Calculated properties

La3NiPt3 (Imm2) by r2SCAN => mean Bader basin volume (La) 21.8 Å³, mean Bader basin volume (Ni) 16.5 Å³, mean Bader basin volume (Pt) 27.7 Å³
orthorhombic LaPd5Si2 (Immm) by r2SCAN (remark: metallic, and in good metals electrons carry most of the heat) => bulk over shear modulus 2.69, longitudinal sound speed 4.90 km/s, transverse sound speed 2.45 km/s, mean sound speed 2.74 km/s, Debye temperature 318 K, minimum lattice thermal conductivity 0.82 W/(m K)
trigonal KCeCr2O8 (P-3m1) by HSE06 => sizes of the largest moments within atomic spheres (Ce) 0.94 μB
cubic MoMn3N (Pm-3m) by r2SCAN => states at the Fermi level per eV per atom of its element (Mo 4d) 1.19, states at the Fermi level per eV per atom of its element (Mn 3d) 0.32, states at the Fermi level per eV per atom of its element (N 2p) 0.076
ZnNiFe4O8 (R3m) by r2SCAN+U => formation energy -1.59 eV/atom
orthorhombic Mn5Rh6Sn (Immm) by r2SCAN => states at the Fermi level per eV per atom of its element (Mn 3d) 0.24, states at the Fermi level per eV per atom of its element (Rh 4d) 0.52, states at the Fermi level per eV per atom of its element (Sn 5s) 0.036, states at the Fermi level per eV per atom of its element (Sn 5p) 0.18
monoclinic Zn4MnTe5 (Cm) by r2SCAN+rVV10 => mean Bader basin volume (Zn) 16.9 Å³, mean Bader basin volume (Mn) 17.0 Å³, mean Bader basin volume (Te) 40.4 Å³
orthorhombic Sr2CuNiN2 (Pmmm) by r2SCAN => interband ε2 (0.5 eV) 1.9, interband ε2 (0.75 eV) 4.4, interband ε2 (1 eV) 3.2, interband ε2 (1.25 eV) 2.8, interband ε2 (1.5 eV) 4.1, interband ε2 (2 eV) 4.1